Simulation summary

DFT (PBEsol) predicts that Sr$_{5}$Bi$_{3}$ [P6$_{3}$/mcm, #193] (+0.75% uniaxial strain parallel to [11$\bar{2}$0]) has an average volume per atom of 37 Å³ per atom.
MS2 gives zinc-blende HfC an average volume per atom of 16 Å³ per atom.